With r2SCAN meta-GGA, we obtain for Fe substituting for Ru in Sc3Ru2Co (C2/m) (1 in 8) (remark: doubtful: the cells may be in different spin or electronic states, so their differences needn't come from the stated change) a density of states N(E) averaged over approximately E<sub>F</sub> ± 0.4 eV of 0.608 states/eV per atom and a net spin magnetisation per cell of 4.143 μ_B.